compound; system; theory; remark; change in vacuum level difference upon doping (initially higher-E_vac face minus initially lower-E_vac face) [eV]
a free-standing (-111) film of 6 cation layers cut from monoclinic (P21/c) Hf0.5Zr0.5O2; Hf and Zr in alternate planes, with 2 H2O taken up on each face, doped with 1 La for Hf and 1 interstitial H per 44 Å² cell, dopants in the second cation layer at the face with the higher vacuum level before doping; r²SCAN+rVV10; "not checked against measurements; sensitive to the arrangement of H"; 0.23